Calculated properties

Within r2SCAN meta-GGA, Zn$_{2}$SnO$_{4}$ (P$_{4122}$) with Ce at 1.5×10²¹ cm⁻³ on 12.5% of Sn sites (periodic array of neutral dopants, at the undoped r2SCAN lattice) (remark: not checked against measurements) is found to have an average linear lattice expansion if the cell were free to relax of 0.405 %, a c-axis lattice strain upon cell relaxation of 0.455 %, a strain normal to the c axis if the cell were allowed to relax of 0.380 %, a dopant lattice expansion coefficient β = (Δa/a)/N of 2.63 Å³ and a calculated change in E$_{g}$ due only to the lattice strain from the dopants of -0.052 eV.
A P atom (bonded to 4 Ta of the surface) of reacted PH3 (split into P (on Ta) and 3 × H (on Ta)) on bare Ta(110) (coverage 0.81 per nm²) was studied in r2SCAN ΔSCF on r2SCAN+rVV10 geometries (remark: not checked against measurements; other products may be lower), where its P 2p3/2 BE shift from P with 3 bonded H neighbors in PH$_{3}$ vapor (WF of the adsorbate-free surface added) equals -4.60 eV, its phosphorus 2p3/2 chemical shift (initial-state part, relative to phosphorus bonded to 3 H in PH$_{3}$ vapour, after adding the work function of the surface without adsorbates) equals -0.11 eV and its final-state (FS) term of the P 2p3/2 CLS (ref. P bound to 3 H in PH$_{3}$ gas, adsorbate-free surface WF added) equals -4.49 eV.
An O atom (bonded to 3 Ga; to 2 Ga and 1 Zn without the defect; 1.87 Å from the defect) at an O vacancy (charge +2; the missing O was bonded to 2 Ga and 1 Zn; nearest metals Ga at 2.0 Å, Ga at 2.3 Å, Zn at 2.5 Å, Ga at 3.1 Å and Ga at 3.4 Å) in a-GaZnO (Ga:Zn = 2:1) was studied in HSE06 on r2SCAN geometries (remark: such values missed their lab check; a learned potential made the glass; includes a lasting rearrangement of the glass), where its ¹⁷O quadrupolar coupling constant C_Q equals 6.08 MHz.
Within r2SCAN+rVV10, initially bare NbN(100), after adsorbing 20.6 H per nm² (0.78 nm² cell) (remark: a rebuilt layer, which a real surface needn't reach; from a provisional projection) is found to have an avg. ICOHP(N–Nb) before modification (intact back bonds, lifted surface N bound to 3 added H) of -3.66 eV and a post-modification average ICOHP of the intact back-bonds to Nb from a raised surface N coordinated to 3 added H of -2.75 eV.
Within CCSD(T)//ωB97X-D3(BJ), the gas-phase dissociative ionization e⁻ + SiMe3(tBu) → SiMe2(tBu)⁺ + CH3 + 2 e⁻ (remark: not checked against measurements) is found to have a 0 K thermochemical threshold energy of 10.05 eV.
gaseous GeMe3Cl (name: chlorotrimethylgermane) was studied in binary-encounter-Bethe (BEB) theory on Hartree-Fock orbitals with an ωB97M-V threshold (remark: this method missed its lab check), where its peak total electron-impact ionisation cross-section equals 15.3 Å².
perovskite CaTiO$_{3}$:La,Li (1 La_Ca + 1 Li_Ca per 8 f.u.) (lowest arrangement found, stress-free, space group Pm, pseudocubic axes a ≤ b ≤ c) was studied in r2SCAN+rVV10 (remark: not checked against measurements; the perovskite cell's tilts and polarity may come from its cation order), where its mean angle subtended at a shared anion by adjacent octahedral cations equals 153.9 deg and its maximum deviation from 90° of the angles between lattice vectors equals 1.0 deg.
Within r2SCAN ΔSCF, H$_\text{i}$ in zincblende GaSb (charge +1, atom: Ga with 1 H at 1.81 Å and 3 Sb at 2.62 Å, 1.8 Å from the defect) (remark: such values missed their lab check, which had only other elements; one k-point can split like atoms by about 0.3 eV) is found to have an initial-state Ga 2p binding-energy shift with respect to the pristine crystal of 0.58 eV.